1. monoclinic Pt4Ta4Si3Ge [Pm, #6]: DFT-r2SCAN formation energy from the elements -0.68 eV atom⁻¹
2. tetragonal CuK4RbO2Se [P4/mmm, #123], neutral copper vacancy, 36-atom supercell: DFT-HSE06 calculated largest energy gap near the Fermi level 1.301 eV, total spin magnetic moment of the cell 1 μ_B, max. atomic spin moment m_s 0.444 μ_B